Q: What does PBE0-D3(BJ) give for the gas-phase reaction SiI2(CH3)2 → SiI2CH2 + CH4 (remark: the same calculation in ωB97M-V missed its lab check on main-group barriers)?
A: The activation enthalpy at 298 K (one step) is 371.5 kJ/mol and the activation entropy at 298 K and 1 bar (one step) is 7 J/(mol K).